Computed values

r2SCAN ΔSCF on r2SCAN+rVV10 geometries predicts that a C atom (in C8H10O2Ru; bonded to 3 C and Ru; one of 2 alike) of the adsorbed product of the step Ru(dmbd)(CO)3 → Ru(dmbd)(CO)2* + CO* (dmbd = 2,3-dimethylbutadiene) on bare Mo(110) (coverage 0.89 per nm²) (remark: its lab check passed, but had no case like this; the product may have lower forms; a charge-transfer final state, so the main line may lie higher) has a C 1s core-electron binding energy (CEBE) from EF on a scale anchored to one measured line of 284.65 eV.
scalar-relativistic r2SCAN predicts that a neutral Cd atom interacting with a neutral I atom in vacuum (lowest electronic state found, interaction energy divided by the bare nuclear Coulomb repulsion) (remark: not checked against measurements) has a Coulomb screening function at an internuclear distance of 2.4 Å of -7.02e-05 and a Coulomb screening function at an internuclear distance of 2.6 Å of -0.000103.